First-principles data

| compound | case | functional | remark | result |
|---|---|---|---|---|
| Cu2O(100) with 5.6 bridging OH per nm² (a model of copper's native oxide), carrying the product of O-H* + Mo(NMe2)4 → O-Mo(NMe2)3* + HNMe2 | reaction Mo(NMe2)3* + H2 → MoH(NMe2)2* + HNMe2, 1.43 nm² cell, gas at 10 Pa | transition-state theory on r2SCAN+rVV10 | not checked against measurements; a structure isn't fully relaxed | Arrhenius-form activation energy for release of the gaseous product from the surface at 250 °C 0.84 eV; log₁₀ of the Arrhenius prefactor for desorption of the gaseous reaction product, in s⁻¹, at 250 °C 17.8; log10 of the first-order rate constant for desorption of the gaseous product in s⁻¹ at 250 °C 9.7 |
| amorphous TiO2 surface with an OH density of 4.1 nm⁻² and chemisorbed O-Ru(C6H6)(chd·H)* formed when Ru(C6H6)(chd) reacts at O-H* with H transferred to the chd ligand | reaction Ru(C6H6)(chd·H)* + H2 → RuH(C6H6)(chd·H)* + H* (with that H on an atom that held the fragment), 1.46 nm² cell | r2SCAN+rVV10 | a product has no bond to the surface, and might desorb; one patch of a glass that a learned potential made; other bonds change too | interatomic distance across the newly formed H–O bond in the relaxed product 0.99 Å; interatomic distance across the newly formed Ru–H bond in the relaxed product 1.60 Å |
| Si(100)-2×1:H, with a single H on every dimer atom | bis(tert-butylimido)bis(dimethylamido)molybdenum adsorbed, 2.36 nm² cell, gas at 10 Pa | transition-state theory on r2SCAN+rVV10 | not checked against measurements | log₁₀ of the equilibrium fractional surface coverage of the undissociated molecule at 250 °C, reactions excluded -9.9 |
| amorphous HfO2 with 6.7 OH per nm² | reaction Hf(NEtMe)4 → HfC12H32N4(H)* (in which the surface's O-H bond parts, with what it took from the surface in brackets; Hf(NEtMe)4 = tetrakis(ethylmethylamido)hafnium) at a full inhibitor layer of aniline (bound by aniline + OH* → C6H6N* + H2O; 4.2 per nm²), less one molecule per cell,, 1.19 nm² cell, gas at 10 Pa | transition-state theory on ωB97M-V//r2SCAN+rVV10 | not checked against measurements; one patch of a glass that a learned potential made; with estimated vibrations | log k_b (base 10, backward reaction, s⁻¹) at 250 °C 9.1 |
| bare TiN(100) surface | reaction LaCp3 → La(C5H5)2* + C5H5* (LaCp3 = tris(cyclopentadienyl)lanthanum) at a full inhibitor layer of aniline (bound by aniline → C6H6N* + ½ H2; 4.5 per nm²), less one molecule per cell,, 1.78 nm² cell, gas at 10 Pa | transition-state theory on rev-vdW-DF2//r2SCAN+rVV10 | not checked against measurements; from a constrained structure, not a true saddle; its electronic state is in doubt; the final products' energy is unknown; the inhibitors move aside, over an unknown barrier; with estimated vibrations | log10 of the net rate per site in s⁻¹ at 150 °C, for this reaction in the absence of competing ones -55.8; log10 of the net rate per site in s⁻¹ at 250 °C, for this reaction in the absence of competing ones -45.4; log10 of the net rate per site in s⁻¹ at 350 °C, for this reaction in the absence of competing ones -38.2 |
| Cu (111), bare | reaction [C8H17O3P]H* + Hf(NMe2)4 → [C8H17O3P]Hf(NMe2)3* + HNMe2 (Hf(NMe2)4 = tetrakis(dimethylamido)hafnium) at a full inhibitor layer of octylphosphonic acid (bound by OctPO3H2 → PC8H18O3* + ½ H2; 5.4 per nm²), 1.48 nm² cell | rev-vdW-DF2//r2SCAN+rVV10 | not checked against measurements; from a constrained structure, not a true saddle | transition-state energy relative to the separated reactants 9.40 eV; activation energy E_a referenced to the adsorbed state 9.87 eV |
| clean distorted cubic-phase TaN(100) | reaction MoO2(acac)2 → C10H13MoO6* + H* (by C-H scission, with the H going to the surface's N; MoO2(acac)2 = bis(acetylacetonato)dioxomolybdenum), 1.54 nm² cell | r2SCAN+rVV10 | this method missed its lab check on barriers; a structure isn't fully relaxed; crowded by its periodic images; other bonds change too; the adsorbed molecule has a nearly broken bond; the ideal slab's distortion is peculiar to this cell | activation energy E_a referenced to the adsorbed state 0.87 eV |
| Si0.5Ge0.5(100) whose mixed Si-Ge dimers bear OH on Si and H on Ge, on alternating sides of the row | reaction Ru(tmm)(CO)3 → Ru(tmm)(CO)2* + CO (Ru(tmm)(CO)3 = tricarbonyl(trimethylenemethane)ruthenium) at a full inhibitor layer of (dimethylamino)trimethylsilane (bound by SiMe3(NMe2) + H* → SiC3H9* + C2H7N; 3.3 per nm²), less one molecule per cell,, 1.22 nm² cell, gas at 10 Pa | transition-state theory on r2SCAN+rVV10 | not checked against measurements; a spectator ligand has slipped on or left its metal; from a constrained structure, not a true saddle; one random arrangement of the alloy; the constraint may raise the top; the true top may be higher; with estimated vibrations | log10 of the net rate per site in s⁻¹ at 150 °C, for this reaction in the absence of competing ones -19.9; log10 of the net rate per site in s⁻¹ at 250 °C, for this reaction in the absence of competing ones -16.4; log10 of the net rate per site in s⁻¹ at 350 °C, for this reaction in the absence of competing ones -14.0 |
| amorphous MoO3 slab with a surface OH density of 4.1 per nm², modeling the native oxide on molybdenum | reaction Ru(EtCp)2 → C14H17Ru* + H* (by C-H scission; Ru(EtCp)2 = bis(ethylcyclopentadienyl)ruthenium) at a full inhibitor layer of bis(dimethylamino)dimethylsilane (bound by SiMe2(NMe2)2 + H* → SiC4H12N* + C2H7N; 2.0 per nm²), less one molecule per cell,, 1.46 nm² cell | optB88-vdW//r2SCAN+rVV10 | not checked against measurements; one patch of a glass that a learned potential made | ΔE, separated reactants → adsorbed products -0.56 eV |
| bare NiAl(110) surface | reaction C4H9S* → C4H9* + S* at a full inhibitor layer of butanethiol (bound by BuSH → C4H9S* + ½ H2; 6.5 per nm²), 0.92 nm² cell | transition-state theory on optB88-vdW//r2SCAN+rVV10 | r2SCAN+rVV10 missed its lab check on layers' densities and losses; the product can fall back, so it assumes a further step that takes 1 s; the products may lie far above their lowest places; with estimated vibrations | log10 of the net rate per site in s⁻¹ at 150 °C, for this reaction in the absence of competing ones -6.0; log10 of the net rate per site in s⁻¹ at 250 °C, for this reaction in the absence of competing ones -4.9; log10 of the net rate per site in s⁻¹ at 350 °C, for this reaction in the absence of competing ones -4.2; log10 of the net rate per site in s⁻¹ at 450 °C, for this reaction in the absence of competing ones -3.7 |
| Mo (110), bare | Si(NCO)4 adsorbed on a full inhibitor layer of aniline (bound by aniline → C6H6N* + ½ H2; 2.6 per nm²), less one molecule per cell,, 1.54 nm² cell, gas at 10 Pa | transition-state theory on optB88-vdW//r2SCAN+rVV10 | not checked against measurements; with estimated vibrations | log₁₀ of the equilibrium fractional surface coverage of the undissociated molecule at 250 °C, reactions excluded 0.0 |
| Ru (0001), bare | reaction C3H8ClSi* + H2O → SiMe3Cl + OH* at a full inhibitor layer of chlorotrimethylsilane (bound by SiMe3Cl → SiC3H8Cl* + ½ H2; 2.5 per nm²), 1.57 nm² cell | optB88-vdW//r2SCAN+rVV10 | r2SCAN+rVV10 missed its lab check on layers' densities and losses; other bonds change too; some of the layer's molecules broke further as it was packed | ΔE, separated reactants → adsorbed products -1.06 eV; ΔE_rxn (separated reactants → separated products) -0.21 eV; E_des of the gaseous product 0.85 eV |